ReSSe (space group R3m) by r2SCAN+rVV10 => elastic tensor component C13 36.73 GPa, elastic tensor component C33 55.15 GPa, elastic tensor component C44 11.60 GPa, Poisson's ratio (Hill) 0.322
RuCoNiGe6 (space group Imm2) by PET-OMat-S (machine-learned potential) => VRH shear modulus G 30.57 GPa, Young's modulus E in the Hill approximation 84.33 GPa
WRuAgAl (space group F-43m) by DFT-PBEsol => mean carrier speed at the Fermi energy 2.944 10⁵ m/s
WTa3N4 (space group P-3m1) by SCAN (remark: doubtful: it includes the strain energy of another functional's geometry) => E_form -0.92 eV per atom
TaW2 (space group I4/mmm), same cell size and shape as TaNi2 by DFT-PBEsol => density of states N(E) averaged over approximately EF ± 0.2 eV 0.477 states/eV per atom, mean carrier speed at the Fermi energy 8.262 10⁵ m/s
SiGe3O8 (space group C2), [010] axis strained uniaxially by +2% by DFT-PBEsol => cell volume per atom 14.9 Å³ per atom
Ge2BiSb3Te8 (space group Cm) by DFT (LDA) (remark: doubtful: it includes the strain energy of another functional's geometry) => E_form 0.01 eV per atom
HfZrS4 (space group P-3m1), [1-100] axis strained uniaxially by -0.8% by LDA (VWN) => harmonic mean of the directional hole effective masses 0.589 m0
Ba3Ru2CoO9 (space group P-3m1) by PBE+U => cell volume per atom 13.7 Å³ per atom
SrAl2TiO6 (space group P4/mmm) by DFT-PBEsol => cell volume per atom 9.8 Å³ per atom
KBaTiNbO6 (space group F-43m) by DFT-PBEsol => cell volume per atom 12.6 Å³ per atom
FeMnNi2 (space group F-43m) by MACE-MPA-0 (machine-learned potential) (remark: not the ground state) => lowest optical-branch frequency at the BZ center (negative for an imaginary mode) 181.9 cm^-1
WCrO6 (space group P4/mmm), 3 GPa by LAK => calculated bandgap energy 0.00 eV
MoSSe (space group P-6m2), [0001] axis strained uniaxially by -1% by GFN1-xTB (tight binding) (remark: doubtful: it relaxed to a cell whose proportions differ from the given one's by over 8%) => cell volume per atom 18.8 Å³ per atom
hcp Ag (space group P63/mmc) by LDA (VWN) => density of states N(E) averaged over approximately EF ± 0.2 eV 0.286 states/eV per atom, mean carrier speed at the Fermi energy 12.90 10⁵ m/s
Sn2S3Se (space group P3m1), same cell size and shape as W2S3Se by DFT (LDA) => calculated bandgap energy 0.00 eV